Simulation summary

Sc$_{4}$PAsBi$_{2}$ [Cmmm], P2/m-type order, 62% pairs of dissimilar atoms by DFT (LDA) (remark: doubtful: it includes the strain energy of another functional's geometry) => energy measured from that of the P2/m ordering with an unlike-pair fraction of 46% 119.3 meV atom⁻¹
HfSnK$_{2}$Se$_{4}$ [Cmmm], P2/m-type order, 62% pairs of dissimilar atoms by DFT (LDA) (remark: doubtful: it includes the strain energy of another functional's geometry) => energy measured from that of the P2/m ordering with an unlike-pair fraction of 46% 261.1 meV atom⁻¹
BaSr2MgTe4 [Imma] by BLYP (remark: doubtful: it includes the strain energy of another functional's geometry) => energy measured from that of the P2/m ordering with an unlike-pair fraction of 46% 0.07 meV atom⁻¹
Sr$_{4}$As$_{2}$ClBr [Cmmm], P2/m-type order, 62% pairs of dissimilar atoms by HSEsol (remark: doubtful: it includes the strain energy of another functional's geometry) => energy measured from that of the P2/m ordering with an unlike-pair fraction of 46% 64.28 meV atom⁻¹
ZrHfSr$_{2}$P$_{4}$ [P$\bar{1}$] by GAM (remark: doubtful: it includes the strain energy of another functional's geometry) => energy measured from that of the P2/m ordering with an unlike-pair fraction of 46% 180.2 meV atom⁻¹